Calculated properties

pristine (110) surface of rutile SnO2, ordered monolayer of the thiol C11H24S (R-SH → RS* + H*, R = undecyl, H* on a surface anion)
functional: optB88-vdW on rev-vdW-DF2 geometries
remark: this kind of calculation missed its lab check; sensitive to the slab's thickness
packing density with the lowest energy per molecule (out of 2.33, 3.11 and 4.66): 2.33 molecules/nm²

bare (10-10)-oriented GaN surface, ordered monolayer of the carboxylic acid C12H24O3 (R-COOH → RCOO* + H*, R = 11-hydroxyundecyl, H* on a surface anion)
functional: BEEF-vdW on rev-vdW-DF2 geometries
remark: this kind of calculation missed its lab check
packing density with the lowest energy per molecule (out of 2.43, 3.04 and 4.06): 3.04 molecules/nm²

bare hexagonal La2O3(0001), ordered monolayer of the thiol C18H38S (R-SH → RS* + H*, R = octadecyl, H* on a surface anion)
functional: optB88-vdW on rev-vdW-DF2 geometries
remark: this kind of calculation missed its lab check; at one density or more, includes a rearrangement of the surface
packing density with the lowest energy per molecule (out of 2.99, 3.74 and 4.99): 3.74 molecules/nm²

4H-SiC(0001) surface with 1 ML OH (one per outermost Si atom), ordered monolayer of the aminosilane C14H16F17NSi (O-H* + R-SiMe2(NMe2) → O-SiMe2R* + HNMe2, R = 1H,1H,2H,2H-perfluorodecyl)
functional: optB88-vdW on rev-vdW-DF2 geometries
remark: this kind of calculation missed its lab check; on the hexagonally stacked one of this polytype's two terraces; at one density or more, the reference surface relaxed to a lower form
packing density with the lowest energy per molecule (out of 2.04, 2.44 and 3.05): 2.04 molecules/nm²

hydroxylated α-Al2O3(0001), with 15.3 bridging OH per nm², ordered monolayer of the aminosilane C15H35NOSi (O-H* + R-SiMe2(NMe2) → O-SiMe2R* + HNMe2, R = 11-hydroxyundecyl)
functional: BEEF-vdW on rev-vdW-DF2 geometries
remark: this kind of calculation missed its lab check
packing density with the lowest energy per molecule (out of 2.04, 2.56 and 3.41): 2.04 molecules/nm²

bare (111)-oriented nickel surface, ordered monolayer of the sulfonic acid C8H18O3S (R-SO3H → RSO3* + ½ H2, R = octyl)
functional: optB88-vdW on rev-vdW-DF2 geometries
remark: this kind of calculation missed its lab check
packing density with the lowest energy per molecule (out of 3.21, 3.85 and 4.81): 4.81 molecules/nm²

bare (10-10)-oriented AlN surface, ordered monolayer of the phosphonic acid C2H7O3P (R-PO(OH)2 → RPO3H* + H*, R = ethyl, H* on a surface anion)
functional: rev-vdW-DF2
remark: this kind of calculation missed its lab check; at one density or more, protons moved, so the layer isn't quite the equation's product; at one density or more, the molecules pull a cation off the surface, and may etch it
packing density with the lowest energy per molecule (out of 2.59, 3.24 and 4.32): 3.24 molecules/nm²

bare (111)-oriented iridium surface, ordered monolayer of the phosphonic acid C7H9O3P (R-PO(OH)2 → RPO3H* + ½ H2, R = benzyl)
functional: rev-vdW-DF2
remark: this kind of calculation missed its lab check
packing density with the lowest energy per molecule (out of 3.93, 4.49 and 5.24): 3.93 molecules/nm²

bare (111)-oriented aluminum surface, ordered monolayer of the phosphonic acid C11H26NO3P (R-PO(OH)2 → RPO3H* + ½ H2, R = 11-aminoundecyl)
functional: rev-vdW-DF2
remark: this kind of calculation missed its lab check
packing density with the lowest energy per molecule (out of 3.63, 4.15 and 4.84): 3.63 molecules/nm²

bare (110)-oriented molybdenum surface, ordered monolayer of the phosphonic acid C11H26NO3P (R-PO(OH)2 → RPO3H* + ½ H2, R = 11-aminoundecyl)
functional: optB88-vdW on rev-vdW-DF2 geometries
remark: this kind of calculation missed its lab check
packing density with the lowest energy per molecule (out of 3.58, 4.09 and 4.77): 4.77 molecules/nm²

bare (110)-oriented tungsten surface, ordered monolayer of the carboxylic acid C3H6O2 (R-COOH → RCOO* + ½ H2, R = ethyl)
functional: rev-vdW-DF2
remark: this kind of calculation missed its lab check; at one density or more, a carboxylate has bent over, and binds through its carbon too
packing density with the lowest energy per molecule (out of 3.54, 4.04 and 4.72): 3.54 molecules/nm²

bare rutile GeO2(110), ordered monolayer of the alcohol C8H18O (R-OH → RO* + H*, R = octyl, H* on a surface anion)
functional: optB88-vdW on rev-vdW-DF2 geometries
remark: this kind of calculation missed its lab check; sensitive to the slab's thickness; at one density or more, protons moved, so the layer isn't quite the equation's product
packing density with the lowest energy per molecule (out of 2.8, 3.74 and 4.2): 2.80 molecules/nm²

bare (100)-oriented TiN surface, ordered monolayer of the phosphonic acid C12H24F3O3P (R-PO(OH)2 → RPO3H* + ½ H2, R = 12,12,12-trifluorododecyl)
functional: r²SCAN+rVV10 on rev-vdW-DF2 geometries
remark: this kind of calculation missed its lab check
packing density with the lowest energy per molecule (out of 3.2, 3.74 and 4.48): 4.48 molecules/nm²

bare tetragonal SrTiO3(001), SrO-ended, ordered monolayer of the amine C10H6F17N (R-NH2 → RNH2*, R = 1H,1H,2H,2H-perfluorodecyl)
functional: BEEF-vdW on rev-vdW-DF2 geometries
remark: this kind of calculation missed its lab check
packing density with the lowest energy per molecule (out of 1.65, 2.2 and 3.3): 1.65 molecules/nm²

bare (110)-oriented NiAl surface, ordered monolayer of the carboxylic acid C13H23F3O2 (R-COOH → RCOO* + ½ H2, R = 12,12,12-trifluorododecyl)
functional: rev-vdW-DF2
remark: this kind of calculation missed its lab check
packing density with the lowest energy per molecule (out of 2.89, 3.46 and 4.33): 4.33 molecules/nm²

bare (111)-oriented silver surface, ordered monolayer of the phosphonic acid C11H23O3P (R-PO(OH)2 → RPO3H* + ½ H2, R = undec-10-enyl)
functional: optB88-vdW on rev-vdW-DF2 geometries
remark: this kind of calculation missed its lab check
packing density with the lowest energy per molecule (out of 3.47, 3.97 and 4.63): 3.97 molecules/nm²

bare (110)-oriented tantalum surface, ordered monolayer of the phosphonic acid C12H24F3O3P (R-PO(OH)2 → RPO3H* + ½ H2, R = 12,12,12-trifluorododecyl)
functional: BEEF-vdW on rev-vdW-DF2 geometries
remark: this kind of calculation missed its lab check
packing density with the lowest energy per molecule (out of 3.26, 3.72 and 4.35): 3.26 molecules/nm²

bare (111)-oriented rhodium surface, ordered monolayer of the thiol C2H6S (R-SH → RS* + ½ H2, R = ethyl)
functional: BEEF-vdW on rev-vdW-DF2 geometries
remark: this kind of calculation missed its lab check
packing density with the lowest energy per molecule (out of 4.02, 4.6 and 5.36): 4.02 molecules/nm²

pristine (110) surface of rutile TiO2, ordered monolayer of the phosphonic acid C11H23O3P (R-PO(OH)2 → RPO3H* + H*, R = undec-10-enyl, H* on a surface anion)
functional: r²SCAN+rVV10 on rev-vdW-DF2 geometries
remark: this kind of calculation missed its lab check; sensitive to the slab's thickness; at one density or more, not every molecule is bonded to the surface; at one density or more, protons moved, so the layer isn't quite the equation's product
packing density with the lowest energy per molecule (out of 2.61, 3.49 and 5.23): 2.61 molecules/nm²

bare (0001)-oriented rhenium surface, ordered monolayer of the amine C12H27N (R-NH2 → RNH2*, R = dodecyl)
functional: r²SCAN+rVV10 on rev-vdW-DF2 geometries
remark: this kind of calculation missed its lab check
packing density with the lowest energy per molecule (out of 3.81, 4.36 and 5.08): 3.81 molecules/nm²

bare (100)-oriented copper surface, ordered monolayer of the amine C6H7N (R-NH2 → RNH2*, R = phenyl)
functional: rev-vdW-DF2
remark: this kind of calculation missed its lab check; at one density or more, not every molecule is bonded to the surface
packing density with the lowest energy per molecule (out of 3.94, 4.51 and 5.26): 3.94 molecules/nm²

bare (111)-oriented gold surface, ordered monolayer of the carboxylic acid C12H24O3 (R-COOH → RCOO* + ½ H2, R = 11-hydroxyundecyl)
functional: r²SCAN+rVV10 on rev-vdW-DF2 geometries
remark: this kind of calculation missed its lab check; without the herringbone reconstruction
packing density with the lowest energy per molecule (out of 3.92, 4.58 and 5.49): 5.49 molecules/nm²

bare (111)-oriented platinum surface, ordered monolayer of the thiol C11H24OS (R-SH → RS* + ½ H2, R = 11-hydroxyundecyl)
functional: optB88-vdW on rev-vdW-DF2 geometries
remark: this kind of calculation missed its lab check
packing density with the lowest energy per molecule (out of 3.75, 4.28 and 5): 3.75 molecules/nm²

bare (0001)-oriented cobalt surface, ordered monolayer of the sulfonic acid C6H6O3S (R-SO3H → RSO3* + ½ H2, R = phenyl)
functional: optB88-vdW on rev-vdW-DF2 geometries
remark: this kind of calculation missed its lab check
packing density with the lowest energy per molecule (out of 3.17, 3.81 and 4.76): 4.76 molecules/nm²

bare (100)-oriented MgO surface, ordered monolayer of the carboxylic acid C5H10O2 (R-COOH → RCOO* + H*, R = butyl, H* on a surface anion)
functional: BEEF-vdW on rev-vdW-DF2 geometries
remark: this kind of calculation missed its lab check
packing density with the lowest energy per molecule (out of 3.25, 3.79 and 4.55): 4.55 molecules/nm²

Si(111), with one OH on each top Si atom, ordered monolayer of the silanetriol C12H28O3Si (O-H* + R-Si(OH)3 → O-Si(OH)2R* + H2O, R = dodecyl)
functional: BEEF-vdW on rev-vdW-DF2 geometries
remark: this kind of calculation missed its lab check; the silanes aren't cross-linked
packing density with the lowest energy per molecule (out of 3.13 and 3.91): 3.13 molecules/nm²

(0001) face of α-quartz (SiO2) carrying 9.7 geminal silanol groups per square nanometre, ordered monolayer of the aminosilane C10H16F9NSi (O-H* + R-SiMe2(NMe2) → O-SiMe2R* + HNMe2, R = 1H,1H,2H,2H-perfluorohexyl)
functional: optB88-vdW on rev-vdW-DF2 geometries
remark: this kind of calculation missed its lab check
packing density with the lowest energy per molecule (out of 1.95, 2.44 and 3.25): 1.95 molecules/nm²

bare (110)-oriented RuAl surface, ordered monolayer of the phosphonic acid C6H7O3P (R-PO(OH)2 → RPO3* + H2, R = phenyl)
functional: rev-vdW-DF2
remark: this kind of calculation missed its lab check; r2SCAN+rVV10's magnetism here may be an artefact; at one density or more, the molecules pull a cation off the surface, and may etch it
packing density with the lowest energy per molecule (out of 3.19 and 3.99): 3.19 molecules/nm²